First-principles data

Crystal & Space group & Functional & Maximum local moment m_max [μB] & net magnetization [T] & Ferromagnetic stabilization energy relative to the lowest competing magnetic order [meV per magnetic atom] \\
\hline
NbWO4 & P21 & r²SCAN & 0.25 & 0.00 & -19 \\